Computed values

r2SCAN predicts that neutral Cu_i in brownmillerite-type Sr2MnGaO5 (36-atom cell) has a density of states N(E) averaged over approximately EF ± 0.4 eV of 0.040 states/eV per atom, a spin polarization near the Fermi level of 99.99 %, a net spin magnetic moment per cell of 17 Bohr magnetons and a maximum local spin moment of 3.671 Bohr magnetons.
HSE06 gives Zr8Ga4B3C (R-3m) a density of states N(E) averaged over approximately EF ± 0.4 eV of 0.416 states/eV per atom.
r2SCAN+D3(BJ) predicts that neutral S_Se (site 4 of 4) in W3VS4Se4 (Cm) (24-atom cell) has a density of states N(E) averaged over approximately EF ± 0.4 eV of 0.279 states/eV per atom.
PBEsol gives B1 niobium carbide a density of states N(E) averaged over approximately EF ± 0.4 eV of 0.361 states/eV per atom.
LDA predicts that IrPt2Al3 (Fmmm) has a density of states N(E) averaged over approximately EF ± 0.4 eV of 0.228 states/eV per atom.
HSE06 gives Au3Sn3Bi2Sb (P1) a density of states N(E) averaged over approximately EF ± 0.4 eV of 0.379 states/eV per atom.
HSE12s predicts that In_Ti in δ′-dititanium nitride (1 in 20) has a density of states N(E) averaged over approximately EF ± 0.4 eV of 0.371 states/eV per atom.
r2SCAN predicts that Cd_Sn (7-fold site) in Pt3Sn2 (Cmcm) (1 in 12) has a density of states N(E) averaged over approximately EF ± 0.4 eV of 0.380 states/eV per atom.
PBEsol gives Zn_Ga in RuPdGaAl (Pmmm) (1 in 8) a density of states N(E) averaged over approximately EF ± 0.4 eV of 0.271 states/eV per atom.
HSE06 gives neutral V_Al (next to 12 Al, 1 Ru and 1 Y) in YRuAl11 (P-1) (26-atom cell) a density of states N(E) averaged over approximately EF ± 0.4 eV of 0.327 states/eV per atom.
r2SCAN gives Al_Fe (site 2 of 3) in Fe5Pt4Ni7 (Pmmm) (10% Al) a density of states N(E) averaged over approximately EF ± 0.4 eV of 0.615 states/eV per atom, a spin polarization near the Fermi level of -59.31 %, a net spin magnetic moment per cell of 42.29 Bohr magnetons and a maximum local spin moment of 3.364 Bohr magnetons.
HISS gives MoSi (P4/nmm) a density of states N(E) averaged over approximately EF ± 0.4 eV of 0.255 states/eV per atom.